Simulation summary

formula	space group	system	functional	remark	result
SbP (antimony phosphide)	-	two-dimensional (2D) nanosheet	DFT (PBE)	-	a 3.710 Å; cell length b 5.292 Å; avg. NN distance rNN 2.469 Å; separation of the outermost nuclei along the surface normal 2.438 Å; minimum first-shell coordination distance d_min of Sb 2.586 Å; longest Sb bond length in the first coordination shell 2.817 Å
Cu2SnMoTe6	R3, rhombohedral	-	DFT (PBE)	-	atomic volume 28.3 Å^3/atom
Ti2Co3Ag	R-3m, rhombohedral	-	DFT (PBE)	-	atomic volume 14.0 Å^3/atom
Zn2SSe	P-4m2, tetragonal	biaxial ε∥ = +2%, (001) plane	PET-OMat-S (machine-learned potential)	-	ΔE vs. the undeformed cell 4.414 meV/atom; mean in-plane stress σ∥ (positive = tensile) 1.573 GPa
Al2InGaSe6	P-3m1, trigonal	-	DFT (PBE)	-	heat of formation -0.54 eV/atom
2H-tin(IV) sulfide	-	-	PBE+D3(BJ)	-	softest optical mode frequency at q = 0 (negative if unstable) 201.3 cm-1
In6SbBi	P-6m2, hexagonal	-	PET-MAD-S 1.6 (machine-learned potential)	-	atomic volume 30.3 Å^3/atom
FeCoPt2B4	Pm, monoclinic	biaxial ε∥ = -1.6%, (100) plane	MACE-MPA-0 (machine-learned potential)	doubtful: it relaxed to a cell whose proportions differ from the given one's by over 8%	atomic volume 9.6 Å^3/atom